crystal; space group; case; functional; remark; result
Mo(110), with half a layer of O in threefold hollows (2×1); -; O atom (bonded to 3 Mo of the surface) of reacted N2O (split into N2 (on Mo) and O (on Mo)), coverage 0.89 per nm²; RPBE ΔSCF on r2SCAN+rVV10 geometries; "not checked against measurements; other products may be lower"; ΔEB(O 1s) relative to N-bonded O in N2O gas with the surface's pre-adsorption work function added -6.61 eV
amorphous indium gallium zinc oxide with an atomic ratio of In:Ga:Zn = 5:1:6; -; "In atom (neighbours O at 2.10, 2.11, 2.18, 2.19 and 2.26 Å; nearest metal Ga at 3.17 Å; 5.65 Å from the defect) at an O vacancy (charge +1; the missing O was bonded to 1 In and 3 Zn; nearest metals In at 2.0 Å, Zn at 2.4 Å, Zn at 2.5 Å, Zn at 2.7 Å and Zn at 3.7 Å)"; r2SCAN; "not checked against measurements; a learned potential made the glass; this method's Ga and In couplings were 30 to 70% too small in two measured radicals; the isotropic part lacks core polarization; this form is never the stable one in HSE06"; "Fermi contact term for ¹¹⁵In 104 MHz; ¹¹⁵In A-tensor principal value (smallest by absolute value) 101 MHz; intermediate-magnitude principal value of the ¹¹⁵In hyperfine tensor 101 MHz; ¹¹⁵In hyperfine interaction along the principal axis of strongest coupling 110 MHz"
bare (001) face of TiSi2 in the C54 structure (Strukturbericht notation); -; "reaction C3H9Si* + H2O → C3H10OSi + H* at a full inhibitor layer of (dimethylamino)trimethylsilane (bound by SiMe3(NMe2) → SiC3H9* + C2H6N*; 1.3 per nm²), lateral cell area: 1.57 nm²"; RPBE//r2SCAN+rVV10; "r2SCAN+rVV10 missed its lab check on layers' densities and losses; a higher saddle may lie on the way; the slab has a lower form"; "Ea from the adsorbed state 0.60 eV; TS energy relative to separated reactants 0.52 eV"
gaseous PtCl2(CO)2⁺; -; doublet, cation of: dicarbonyldichloroplatinum; ωB97X-D3(BJ); -; "zero-point energy correction 0.536 eV; lowest harmonic vibrational frequency 70 cm⁻¹; highest harmonic frequency ω_max 2378 cm⁻¹"
amorphous WO3 with 4.1 OH per nm² (a model of tungsten's native oxide); -; "MoO2Cl2 adsorbed on a full inhibitor layer of acetic acid (bound by AcOH + OH* → C2H3O2* + H2O; 3.4 per nm²), less one molecule per cell,, 1.46 nm² cell, gas at 10 Pa"; transition-state theory on HSE06-D3(BJ)//r2SCAN+rVV10; "not checked against measurements; one patch of a glass that a learned potential made; with estimated vibrations"; log10 of the equilibrium fractional coverage by the intact molecule at 400 °C, ignoring reactions -6.0
atomic S adsorbed on fluorinated monoclinic HfO2(-111), with 18.3 F per nm²; -; coverage 0.76 per nm²; rev-vdW-DF2//r2SCAN+rVV10; "not checked against measurements; the surface is metastable, as it has a lower form; a bond of the surface opens"; E_ads (negative for stable adsorption) -1.45 eV
diplatinum silicide; #139; 0.2 at.% Si-rich; r2SCAN + transition-state theory with r2SCAN vibrations; "this method missed its lab check on diffusion in compounds; a lower path may exist"; "activation energy for net-transport (non-tracer) diffusion of Pt in the basal plane at 300 °C 0.74 eV; common logarithm of the basal-plane net-transport diffusivity (not the tracer value) of platinum in cm²/s at 100 °C -15.9; common logarithm of the basal-plane net-transport diffusivity (not the tracer value) of platinum in cm²/s at 300 °C -12.3; common logarithm of the basal-plane net-transport diffusivity (not the tracer value) of platinum in cm²/s at 400 °C -11.4; pre-exponential factor of the net-transport (non-tracer) diffusion coefficient of Pt in the basal plane 1e-06 cm²/s; activation volume of the non-tracer, net-transport diffusivity of Pt within the ab plane 0.43 atomic volumes"
amorphous SiO2 film surface with an areal OH density of 4.1/nm²; -; "reaction Ru(acac)2(CO)2 → Ru(acac)2(CO)* + CO (Ru(acac)2(CO)2 = bis(acetylacetonato)dicarbonylruthenium) at a full inhibitor layer of bis(dimethylamino)dimethylsilane (bound by SiMe2(NMe2)2 + H* → SiC4H12N* + C2H7N; 2.1 per nm²), less one molecule per cell,, lateral cell area: 1.45 nm²"; HSE06-D3(BJ)//r2SCAN+rVV10; "not checked against measurements; an unconfirmed saddle; one patch of a glass that a learned potential made; the reference layer relaxed to a lower form; the slab has a lower form"; "TS energy relative to separated reactants 1.12 eV; Ea from the adsorbed state 2.31 eV; ΔETS = ETS(with inhibitor) − ETS(without inhibitor), best site on each surface 0.59 eV"
layered hexagonal (held flat) Ga0.75Sc0.25N with Lu on 4.17% of the cation sites; -; stress-free, one quasi-random Ga34Sc12Lu2N48 cell; HSE06 on r2SCAN+rVV10 geometries; not checked against measurements; energy difference from the wurtzite phase, E − E_wurtzite 249.0 meV per formula unit
clean Pt(111); -; "surface Pt atom (bonded to 9 Pt, and to C of the adsorbate; 0.1 Å above the adsorbate-free surface's top heavy atom; one of 5 alike) beside the adsorbed product of the step Mo(CO)6 → Mo(CO)5* + CO*, coverage = 0.94/nm2"; r2SCAN+rVV10; "the program warned about the relaxation's electronic state; the product may have lower forms"; "shortest Pt–Pt bond 2.72 angstrom; longest Pt–Pt bond length 2.87 angstrom; bond length between surface Pt and adsorbate C 2.09 angstrom"
gas-phase reaction Bi(iPr)Cl2 → BiCl2 + iPr; -; -; CCSD(T)//PBE0-D3(BJ); not checked against measurements; reaction enthalpy for bond cleavage at 298 K 200.8 kJ/mol
pair of neutral Ca and Au atoms in vacuum; -; pair energy minus the sum of the isolated-atom energies, lowest state found; scalar-relativistic r2SCAN; not checked against measurements; "V(r = 1.3 Å) 40.97 eV; V(r = 1.4 Å) 26.17 eV; V(r = 1.5 Å) 16.57 eV; V(r = 1.6 Å) 10.11 eV; V(r = 1.8 Å) 2.813 eV; V(r = 2 Å) -0.579 eV"
indium gallium zinc oxide; #10; In-site vacancy, ordered cation arrangement, at the In site with 6 O nearest neighbours, mean distance 2.19 Å, net magnetization 1 μB in charge state 0 and 2 μB in charge state -1, metastable structure in charge state 0; DD-r2SCAN; "may be a broken-symmetry spin state; one charge is never the lowest (negative U); such values missed their lab check"; "effective phonon energy ħΩ in charge state 0, along the 0/-1 configuration coordinate 26 meV; structural relaxation energy of the q = -1 state from the atomic positions of the q = 0 state 1.42 eV; dimensionless Huang–Rhys coupling constant S for the defect relaxing in charge state -1 from its charge 0 geometry 41; effective phonon energy ħΩ in charge state -1, along the 0/-1 configuration coordinate 31 meV; emission linewidth at 0 K for electron capture by the 0 charge state 0.51 eV"
molecular O2 interstitial defect in amorphous InZnO (In/Zn = 1/1); -; at a site beside a void where it rests at charge 0 as a triplet O2 molecule, with O bonded to In at 2.60 Å, and O bonded to Zn at 2.29 Å, Zn at 2.40 Å, Fermi level at the conduction band minimum, against O2 gas; HSE06; "a learned potential made the glass; not checked against measurements, and a related check on crystals missed; without dispersion; one site in one model; includes a lasting rearrangement of the glass"; E_form, charge state -1 1.06 eV
gas-phase reaction BH3(PH3) → BH3 + PH3; -; -; a collision-limit estimate on r2SCAN-D4//PBE0-D3(BJ); not checked against measurements; "log10 of an upper bound on the high-pressure rate constant in s⁻¹ at 200 °C 4.5; log10 of an upper bound on the high-pressure rate constant in s⁻¹ at 300 °C 6.7; log10 of an upper bound on the high-pressure rate constant in s⁻¹ at 400 °C 8.2"
amorphous indium gallium zinc oxide with an atomic ratio of In:Ga:Zn = 1:1:2; -; "O atom (bonded to 3 In and 1 Ga; 3.90 Å from the defect) at an O vacancy holding two H (charge 0; as two H on metals; the missing O was bonded to 2 In and 2 Zn; nearest metals Zn at 1.8 Å, In at 2.2 Å, In at 2.4 Å, Zn at 3.0 Å and Ga at 3.4 Å)"; HSE06 on r2SCAN geometries; "such values missed their lab check; a learned potential made the glass"; ¹⁷O quadrupole coupling constant (C_Q) 3.42 MHz
otherwise H-terminated Si(001)-2×1; -; "band of the Si-Cl stretch of Cl bonded to Si (mixed with the motion of the slab's own bonds; 2 modes per cell) at the reacting site after the step SiH2Cl2(g) → SiH2Cl* + Cl* (at the two atoms of one dimer (bare Si and bare Si)), lateral cell size 2.4 nm²"; PBEsol; the product may have lower forms; harmonic band position averaged over modes with intensities as weights 528 cm⁻¹
(110) surface of MgF2; -; reaction Mg(hfac)* + F* + Hhfac(g) → Mg(hfac)2* + HF(g) at a top Mg atom (originally bonded to 5 F), lateral cell area of 1.58 nm²; HSE06-D3(BJ)//r2SCAN+rVV10; "not checked against measurements; a state may be metastable"; ligand uptake energy (negative = exothermic) 0.62 eV
SiH3OC(CH3)(CHC(CH3)(O))(a) → SiH2OC(CH3)(CHC(CH3)(O))(a) + H(a) on CoSi (100) with Co/Si termination; -; -; rev-vdW-DF2; "this method missed its lab check; a lower, chelated state may have been missed; it probably has a faster way to split"; activation energy from the adsorbed reactant 0.18 eV
a regular Si-O bond near the interface of SiO2 on Si0.75Ge0.25(001) strained to Si; -; 0.8 Å into the amorphous SiO2 from interface 1, total charge 0, reaction: Si-O + H2 → Si-H + H-O; r2SCAN; "one path at one site in one model; not checked against measurements"; "initial-state energy relative to the isolated neutral site and gas-phase H2 -0.03 eV; ETS relative to neutral site + H2(g) 3.04 eV; final-state energy relative to the isolated neutral site and gas-phase H2 2.36 eV"
third transition state in the aqueous cleavage of the Si-O bond of Si(OSiH3)2(OH)-OSiH3 (a cluster model of SiO2) by water (helped by H2PO4⁻); -; "3 further explicit waters, etchant at 1 mol/L, associative path; at this point: H transfer"; B3LYP-D4/C-PCM; -; "Si-O bond distance (bond to the leaving group) 1.895 angstrom; magnitude of the unstable-mode frequency 431 cm⁻¹"
Al-doped monoclinic ZrO2 (P21/c) with Al on 6.25% of cation sites and charge-compensating vacancies on 1.56% of O sites; -; 0% biaxial strain relative to the polar phase's (001) plane, lowest-energy orientation for this phase, one Zr30Al2O63 SQS cell; r2SCAN; not checked against measurements; "direction-averaged clamped-strain static permittivity 19.5; static κ normal to the film at fixed strain, long axis out-of-plane, 2-fold axis in-plane 16.6; mean electronic dielectric constant 4.75; minimum principal static dielectric constant (clamped, constant strain) 16.3; intermediate principal static dielectric constant at constant strain 20.6; highest principal static relative permittivity at constant strain 21.7"
formation of [Sb(C2H3O2)(OH)3]⁻ and H2O from [Sb(OH)4]⁻ and C2H4O2 in aqueous media; -; ligand, in any protonation state: acetate; PBE0-D3(BJ)/SMD//B3LYP-D4 with 12 explicit outer waters; not checked against measurements, and ωB97M-V/SMD's mean absolute error on binding constants is 1.8 log units; log_10 K (25 °C) 6.0
Be-alloyed rock-salt MgO containing 4 Be in place of Mg per 16 formula units; -; one quasi-random cell, (111) film clamped to the lattice of VN, space group P1, pseudocubic axes a ≤ b ≤ c; LDA; "the same calculation in r2SCAN+rVV10 missed its lab check; for one orientation of the dopants; r2SCAN+rVV10 missed a lab check of how strain shifts anatase's soft mode"; "wavenumber of the soft transverse optical phonon polarised along a 379 cm⁻¹; wavenumber of the soft transverse optical phonon polarised along b 420 cm⁻¹; soft-mode wavenumber along c 432 cm⁻¹; fractional soft-mode contribution to ε_ion along a 0.07; soft-mode dielectric strength normalised to the sum over all polar phonons (E ∥ b) 0.12; proportion of the ionic dielectric response along c arising from the soft phonon 0.12"
β-Si3N4(0001) with 6.0 × 10¹⁴ OH/cm² and 6.0 × 10¹⁴ NH/cm²; -; etch step (*N)2(*NH)SiF + HCl(g) → (*N)(*NH)SiClF + *NH (HCl breaking the Si-N back bond (to *N)), periodic slab with a lateral area of 1.50 nm²; r2SCAN+rVV10; "not checked against measurements; the surface is metastable, as it has a lower form"; "binding energy of the reactant to the surface (negative if bound) -0.30 eV; ΔE_rxn from isolated reactants to product 1.10 eV; ΔEr for the best of the sites examined (separated reactants to product) 0.53 eV"
CH2CH* → CH2C* + H* on Al/Sc-terminated Al3Sc(111); -; -; harmonic transition-state theory on rev-vdW-DF2; this method missed its lab check on barriers; "log10(kf/s⁻¹) at 200 °C 3.8; log10(kf/s⁻¹) at 300 °C 5.5; log10(kf/s⁻¹) at 400 °C 6.8; base-10 logarithm of the per-site reverse rate constant in s⁻¹ at 300 °C and unit coverages 3.6"
Ge–Ge bond cleavage in the SiGe cluster model GeH(GeH3)(SiH3)-GeH3 by OH⁻ in aqueous solution; -; adduct-free direct pathway, 1 M etchant, 3 added explicit waters; r2SCAN-D4/SMD//B3LYP-D4; "this method missed its lab check; the change with temperature is unreliable; ωB97M-V's barriers for Ge and SiGe are far above those from measured etch rates"; log10 of the Eyring rate constant per bond (s⁻¹) at 80 °C and 1 M etchant -3.3
freestanding Hf0.5Zr0.5O2 membrane with (010) faces and 6 cation layers, derived from the monoclinic P21/c polymorph; -; alternate-plane Hf/Zr ordering, N-for-O substitution at 1 × (2 for 3) per 27 Å² of each face; r2SCAN+rVV10; not checked against measurements; "interlayer spacing between cation layers 1 and 2 (numbered from the surface with the higher vacuum level) 2.459 angstrom; interlayer spacing between cation layers 2 and 3 (numbered from the surface with the higher vacuum level) 2.612 angstrom; interlayer spacing between cation layers 3 and 4 (numbered from the surface with the higher vacuum level) 2.602 angstrom; interlayer spacing between cation layers 4 and 5 (numbered from the surface with the higher vacuum level) 2.618 angstrom; interlayer spacing between cation layers 5 and 6 (numbered from the surface with the higher vacuum level) 2.148 angstrom"
Ru2Si; #62; -; r2SCAN + spin-orbit coupling + Boltzmann transport; "the same calculation in r2SCAN missed its lab check; the mean free path is too short for Boltzmann transport to be reliable"; "ρph along the a axis at 373 K 81.1 μΩ·cm; b-axis phonon-limited resistivity at 373 K 34.8 μΩ·cm; phonon-limited electrical resistivity along c at 373 K 72.1 μΩ·cm; orientationally averaged phonon-limited resistivity at 373 K 54.6 μΩ·cm"
the gas-phase dissociative electron attachment e⁻ + InBr3(PMe3) → InBr2(PMe3) + Br⁻; -; -; ωB97M-V//ωB97X-D3(BJ); not checked against measurements; thermodynamic threshold energy at 0 K 0.23 eV
amorphous In-Ga-Zn oxide (In:Ga:Zn = 2:2:1); -; "Zn atom (neighbours O at 1.95, 1.98, 2.02 and 2.10 Å; nearest metal Ga at 2.97 Å; 3.84 Å from the defect) at interstitial H (charge +1; as a hydroxyl; nearest metals Ga at 2.4 Å, In at 2.5 Å, Ga at 2.5 Å, Zn at 2.6 Å and Ga at 2.9 Å)"; LAK ΔSCF on r2SCAN geometries; "not checked against measurements; a learned potential made the glass; without the cell's charged background, about 0.2 eV higher per unit of positive charge"; Zn 2p binding energy relative to the average for zinc in the defect-free film 0.74 eV
gas-phase reaction WF4Cl2 → WF3Cl2 + F; -; -; ωB97M(2)//PBE0-D3(BJ); -; reaction enthalpy for bond cleavage at 298 K 422.8 kJ/mol